DFT results

Within r2SCAN meta-GGA, Ba2LaAcO4Br2 [Amm2] is found to have an energy of formation of -3.22 eV/atom. Mo2Re2S3Te5 [#156] was studied in r2SCAN+rVV10 (remark: doubtful), where its energy of formation equals -0.25 eV/atom. Within DFT (PBEsol), InPd2Sn [#123] is found to have an energy of formation of -0.32 eV/atom. Al8CoPt3Ru4 [#139] was studied in PET-OMat-S (machine-learned potential), where its energy of formation equals -0.86 eV/atom. Within DFT-LDA, F6TiZn [#163] (remark: doubtful: it includes the strain energy of another functional's geometry) is found to have an energy of formation of -3.18 eV/atom. Within HSE06 hybrid DFT, Ga3InLa4O12 [#2] is found to have an energy of formation of -2.73 eV/atom. Within DFT (PBEsol), Ni2TiW5 [#115] is found to have an energy of formation of 0.05 eV/atom. Within vdW-DF, SeSi [#186] is found to have an energy of formation of 0.16 eV/atom. Within MACE-MPA-0 (machine-learned potential), RhCo3Ag3Au [P-4m2] is found to have an energy of formation of 0.34 eV/atom. Within r2SCAN meta-GGA, Sc2Pd4ZnIn [C2] is found to have an energy of formation of -0.84 eV/atom. SnC9Si2 [P-4m2] was studied in PET-OMAD-S (machine-learned potential), where its energy of formation equals 0.68 eV/atom. Al2Cd2Te5 [#164] was studied in MACE-MPA-0+D3(BJ) (machine-learned potential), where its energy of formation equals -0.30 eV/atom.